DFT results

crystal  symmetry  case  theory  remark  result
SrZnPdGe2  I-4m2  -  r²SCAN+SOC  -  volume 20 Å³/atom
LiPbSeI  R3m  -  PET-MAD-S 1.6 (machine-learned potential)  without LO-TO splitting  highest zone-center phonon 221 cm-1
Ge2AlTaO6  Pmm2  -  MACE-MPA-0 (machine-learned potential)  -  lowest optical phonon at the zone centre (negative if imaginary) -237.6 cm⁻¹
ordered BeZn0.25Cd0.75Se2  P1  -  r2SCAN  -  mean electronic relative permittivity 6.056; long-wavelength refractive index (mean over directions) 2.461
Sc4In2N  I4/mmm  -  PBEsol  without LO-TO splitting  highest zone-center phonon 491 cm-1
HfAgGa2  P4/mmm  on the lattice of NbAgGa2  PBEsol  -  density of states within about 0.2 eV of the Fermi level 0.308 states/eV per atom; Drude plasma energy (mean over directions) 5.493 eV; Drude plasma energy (in the basal plane) 4.958 eV; Drude plasma energy (along c) 6.430 eV; resistivity times mean free path, ρλ (mean over directions) 13.28 10⁻¹⁶ Ω m²; resistivity times mean free path, ρλ (in the basal plane) 16.84 10⁻¹⁶ Ω m²
V3Pd4  P6/mmm  -  HSE06  -  theoretical band gap 0.0 eV
NbRu4Al3  Pmmm  -  HSE06  -  theoretical band gap 0.0 eV
BaIn2AgZn  I4mm  -  optPBE-vdW  -  formation energy -0.3 eV/atom
BeHg3S4  I-42m  +0.5% biaxial strain in the (001) plane  HISS  without LO-TO splitting  highest zone-center phonon 497 cm-1
In4GeSb2Te  I-42m  -  PET-MAD-S 1.6 (machine-learned potential)  -  formation energy -0.2 eV/atom
Ta4NbCN4  P3m1  -  MACE-MPA-0 (machine-learned potential)  -  elastic constant C44 89.66 GPa; Poisson's ratio (Hill average) 0.328; longitudinal speed of sound in a polycrystal 6.370 km/s; transverse speed of sound in a polycrystal 3.224 km/s; elastic Debye temperature 483.8 K